Task: estimate the r2SCAN+rVV10 result for MgCp2 adsorbed on a free monolayer of WSe2 (undissociated, 0.66 molecules/nm²).
Answer: minimum non-bonding separation of adsorbate C from surface Se 3.40 angstrom